| compound | space group | system | method | calculated occupied-unoccupied gap [eV] |
|---|---|---|---|---|
| PbSn2Se2Te | P3m1 | Ga substituting for Sn (next to 3 Se and 3 Te), 1 in 8 | HSE06 | 0.000 |